YRhP (P63/mmc)
functional: DFT (r2SCAN)
density: 6.65 g/cm³
energy above competing phases: 37 meV/atom
cohesive energy: 5.69 eV/atom
states at Fermi level: 0.58 per eV per atom